Au atom at the Σ3 twist boundary on the (110) plane of bcc Mo, solute on the most highly compressed Mo site, 0.84 nm² of boundary per solute atom by DFT-r2SCAN (remark: this method missed its lab check) -> segregation energy from a substitutional site in bulk Mo (negative if bound) 0.05 eV
Sb-segregated Mo(110)/TiN(001) coincidence interface, solute replacing the most compressed Mo atom, one per 0.84 nm², 12:10 surface-cell coincidence, 26.2° rotation, strain on TiN -1.9% and -4.1% by DFT-r2SCAN (remark: not checked against measurements; an idealized interface, with no sites tried inside the TiN) -> segregation energy from a substitutional site in bulk Mo (negative if bound) -0.22 eV